DFT results

film of AlGaN2(110) (Pmc21) [wurtzite (10-10)] on GaTe(20-1) (C2/m) by r²SCAN+rVV10 -> work of separation 0.36 J/m², shortest distance across 2.83 Å, interface dipole 0.50 eV